Calculated properties

| compound | symmetry | case | method | remark | result |
|---|---|---|---|---|---|
| thortveitite-type In<sub>2</sub>Si<sub>2</sub>O<sub>7</sub> | - | N<sub>O</sub> (site 2 of 3), N doping level: 14.3% | PBEsol | - | a 6.670 angstrom; unit-cell parameter b 8.725 angstrom; c-axis length 4.800 angstrom; average distance from the impurity site to the 2 nearest atoms 1.677 angstrom; relative change in volume per atom 1.820 % |
| tetragonal BaAl<sub>4</sub> | No. 139 | (100)-oriented surface, 13.6 Å slab | PBEsol | - | work function φ 3.49 eV |
| BP | - | sheet | HSE06@PBE | - | valence band maximum below the vacuum level 5.34 eV |
| orthorhombic ordered Zr<sub>0.5</sub>Ti<sub>0.5</sub>Si | No. 31 | Ga<sub>Si</sub> (next to 2 Si, 3 Ti and 4 Zr), sublattice concentration 1/16 | r2SCAN | - | mean density of states in a window of roughly ±0.4 eV centred on E<sub>F</sub> 0.364 states/eV per atom |
| trigonal Ca<sub>2</sub>AsCl | No. 156 | neutral Cl<sub>As</sub>, +1.5% biaxial strain in the (0001) plane of the ordered structure, 36-atom supercell, referenced to the pure elements | PET-OMat-S (machine-learned potential) | - | ΔE<sub>f</sub> -0.22 eV |
| monoclinic ordered Mg<sub>0.8</sub>Zn<sub>0.2</sub>O | No. 12 | - | PBEsol | - | directional harmonic mean hole mass ⟨1/m<sub>h</sub>*⟩⁻¹ 1.216 m0; polycrystalline shear modulus in the Voigt-Reuss-Hill approximation 112.2 GPa; Hill-averaged Young's modulus 274.5 GPa; Voigt-Reuss-Hill Poisson ratio ν<sub>VRH</sub> 0.224; longitudinal sound velocity v<sub>l</sub> (polycrystalline) 8.580 km s⁻¹ |
| tetragonal NaLuO<sub>2</sub> | No. 141 | (001)-oriented surface, 7.5 Å slab | PBE0@PBE | - | calculated band gap 5.11 eV |
| rhombohedral CuCrAsBr | No. 160 | - | PBE | - | electron effective mass 0.85 m0 |
| CsCl-type CsBr | No. 221 | (110)-oriented surface, 12.0 Å slab | WC | doubtful: it includes the strain energy of another functional's geometry | surface energy per unit area 0.14 J/m^2 |
| trigonal In<sub>4</sub>Al<sub>2</sub>P<sub>3</sub>Sb<sub>3</sub> | No. 156 | neutral V<sub>P</sub> (site 2 of 3), calculated in a cell of 36 atoms | PBEsol | - | mean radial displacement of the defect's first coordination shell (positive outward) -0.340 angstrom; maximum atomic displacement in the host lattice 0.674 angstrom |
| hexagonal Mg<sub>5</sub>In | No. 189 | (10-10)-oriented surface, 9.6 Å slab | PBEsol | - | ⟨d<sub>NN</sub>⟩ 3.095 angstrom; extent of the slab's atomic coordinates along the surface normal 7.951 angstrom; minimum atomic pair distance r<sub>min</sub> 3.083 angstrom |
| rhombohedral ZrNbC<sub>2</sub> | No. 166 | (11-20)-oriented surface, 6.5 Å slab | PET-MAD-S 1.6 (machine-learned potential) | - | surface energy per unit area 3.30 J/m^2 |
| HfZr2CN2 | Immm | neutral C vacancy, 30-atom cell, from the pure elements | PET-OMAD-S (machine-learned potential) | - | ΔE<sub>f</sub> 1.88 eV |
| GaN | - | (11-20)-oriented surface, 11.1 Å slab | WC | doubtful: it includes the strain energy of another functional's geometry | surface energy per unit area 1.93 J/m^2 |
| monoclinic PtNiAl<sub>3</sub> | No. 8 | Si<sub>Al</sub> (next to 6 Al, 2 Ni and 3 Pt), -0.5% biaxial strain in the (11-20) plane, 1/18 doping | PBEsol | - | a 7.081 angstrom; unit-cell parameter b 4.113 angstrom; c-axis length 5.015 angstrom; average distance from the impurity site to the 11 nearest atoms 2.736 angstrom; relative change in volume per atom -0.209 % |
| trigonal CdHg<sub>2</sub>SeTe<sub>2</sub> | No. 156 | N<sub>Se</sub>, sublattice concentration 1/4 | r2SCAN | - | a 4.434 angstrom; c-axis length 11.12 angstrom; average distance from the impurity site to the 4 nearest atoms 2.206 angstrom; relative change in volume per atom -5.200 % |
| CoNi3Si8 | Pmmm | neutral B interstitial, 24-atom cell | PBE | - | mean density of states in a window of roughly ±0.4 eV centred on E<sub>F</sub> 0.264 states/eV per atom |
| triclinic NaScZn<sub>4</sub>As<sub>4</sub> | No. 2 | neutral Zn<sub>As</sub> (next to 1 Na, 2 Sc and 4 Zn), 30-atom supercell, referenced to the pure elements | PBEsol | doubtful | ΔE<sub>f</sub> 2.00 eV |
| monoclinic Fe<sub>2</sub>CoNiB<sub>2</sub> | No. 8 | - | PBEsol | - | ΔH<sub>f</sub> -0.32 eV/atom |
| Ge3H | - | sheet, with Br for the outermost H | WC | - | valence band maximum below the vacuum level 5.40 eV |
| SrRuO3 | Cmcm | neutral Ru vacancy, 30-atom cell | PBE | - | mean density of states in a window of roughly ±0.4 eV centred on E<sub>F</sub> 0.745 states/eV per atom |
| rhombohedral IrCoSi<sub>4</sub> | No. 166 | neutral Si<sub>Co</sub>, 24-atom supercell, referenced to the pure elements | PBE | doubtful: it includes the strain energy of another functional's geometry | ΔE<sub>f</sub> 2.74 eV |
| MgZn3S2Se2 | P3m1 | (11-20) surface, 9.8 Å film | PBEsol | - | surface energy per unit area 0.37 J/m^2 |
| TiHfCN | R3m | neutral N interstitial, 28-atom cell | PBE | - | mean density of states in a window of roughly ±0.4 eV centred on E<sub>F</sub> 0.274 states/eV per atom |
| Sn2PbSi | P21/m | (010) surface, 4.4 Å film | PBEsol | - | surface energy per unit area 0.44 J/m^2 |
| LiNO3 | R-3c | - | LDA | - | V/N 8.7 Å³/atom |
| monoclinic ordered GaAs<sub>0.5</sub>Sb<sub>0.5</sub> | No. 8 | - | SCAN | - | mean density of states in a window of roughly ±0.4 eV centred on E<sub>F</sub> 0.038 states/eV per atom |
| VReSi4 | - | thin film exposing the (100) face, ~8 Å thick ({001} of the parent tetragonal lattice), outermost Si replaced by Ge | PBEsol | - | calculated band gap 0.00 eV |
| alpha-ZrSi | Pnma | neutral Si interstitial, 32-atom cell, Si-rich | MACE-MPA-0 (machine-learned potential) | - | ΔE<sub>f</sub> 3.50 eV |
| cubic ordered HgTe<sub>0.75</sub>Se<sub>0.25</sub> | No. 215 | - | r²SCAN+D3(BJ)-ATM | - | ΔH<sub>f</sub> -0.19 eV/atom |
| tetragonal Pb<sub>4</sub>SnS<sub>3</sub>Te<sub>2</sub> | No. 107 | (010)-oriented surface, 9.3 Å slab | r²SCAN+rVV10 | - | valence band maximum below the vacuum level 4.13 eV |
| orthorhombic TiNbGe<sub>4</sub> | No. 22 | Ta<sub>Nb</sub>, Ta doping level: 16.7% | LDA | - | mean density of states in a window of roughly ±0.4 eV centred on E<sub>F</sub> 0.362 states/eV per atom |